DFT results

Formula & Space group & System & Functional & Remark & Result & experiment \\
\hline
BiLiSeTe & Pmn21 & - & GLLB-SC & - & electron band mass 0.31 m_e & - \\
Ni2Fe2N & P4/mmm & - & r²SCAN & - & net magnetization 1.32 μB per atom & - \\
wurtzite CdSe & - & - & Stillinger-Weber (force field) & - & bulk modulus 54 GPa & bulk modulus = 53.2 GPa (ultrasonics) \\
ZnMn & Pm-3m & - & PET-OMat-S (machine-learned potential) & - & G_H 30.20 GPa; VRH-averaged elastic modulus E 81.07 GPa; second-order elastic constant C11 86.95 GPa; second-order elastic constant C12 85.10 GPa; second-order elastic constant C44 96.23 GPa; Voigt-Reuss-Hill Poisson ratio ν_VRH 0.342 & - \\
PdFeB2 & Pmc21 & - & GGA-PBE & doubtful & density of states within about 0.2 eV of the Fermi energy 0.369 states/eV per atom & - \\
B2 AlNi & - & +2.4% uniaxial strain along [001] & MACE-MPA-0 (machine-learned potential) & without LO-TO splitting & top zone-centre optical mode 274 cm^-1 & - \\
Cu2InAlO4 & P-3m1 & - & WC & - & mean atomic volume 11.7 Å^3/atom & - \\
InScO3 & R32 & - & r²SCAN & - & formation enthalpy -2.84 eV/atom & - \\
ScGe2TaS6 & Fm-3m & - & GGA-PBEsol & - & mass per unit volume 4.253 g/cm3; avg. NN distance r_NN 2.577 Å; a 9.583 Å; avg. NN distance at the Ge site (12 neighbors) 3.388 Å & - \\
ordered TlCl0.5I0.5 & Amm2 & -4.5% uniaxial strain along [100], other dimensions held & GGA-PBEsol & - & harmonic mean of the directional hole effective masses 0.329 m_e; strain-induced change in total energy 5.915 meV per atom; axial stress under uniaxial loading (tensile positive) -1.294 GPa & - \\
TiSc2SrO6 & P4/mmm & - & rigid-ion Morse (force field) & - & mean atomic volume 13.2 Å^3/atom & - \\
ordered Sn0.875Si0.125 & P-43m & - & LDA & doubtful & density of states within about 0.2 eV of the Fermi energy 0.048 states/eV per atom & - \\